compound, symmetry, case, method, remark, result
MnZn2, I41/amd, -, DFT (r2SCAN), -, incompressibility 88 GPa
Na₄Ni₅O₁₀, "P1̄, triclinic", (22̄1)-oriented surface, r²SCAN+U, -, surface energy σ 0.6 J/m²
CsK(ClO₄)₂, "R3̄m, rhombohedral", -, an optimally tuned hybrid with spin-orbit coupling, -, computed energy band gap 10.9 eV
BiAsSe3, R3m, -, r²SCAN+D4, -, mass density 6.61 g/cm3; E_hull (compound itself excluded from the hull) 58 meV per atom
Sc₅O₆, "C2/m, monoclinic", (131)-oriented surface, RPBE, "on (131), next to Sc", "E_a(CH₄(g) dissociative adsorption, RPBE) 1.08 eV; RPBE energy of the CH₄ dissociation transition state relative to the gas-phase molecule and clean surface 1.08 eV; DFT-RPBE energy of side-by-side CH₄ dissociation products -0.31 eV"
In7V8WO28, C2, -, r²SCAN+U, -, shear modulus G 44 GPa; E 120 GPa
YRu₃Si₂, "P6/mmm, hexagonal", (213̄1)-oriented surface, DFT (r2SCAN), -, surface energy σ 2.0 J/m²
Ca₂ZnTeS₂, "Cmc2₁, orthorhombic", -, hybrid DFT (HSE06), -, magnetic moment per atom 0.0 Bohr magnetons per atom